DFT results

* tetragonal BiOBr (space group P4/nmm): MACE-MPA-0+D3(BJ) (machine-learned potential) (remark: without LO-TO splitting) highest optical phonon frequency at Γ 472 cm^-1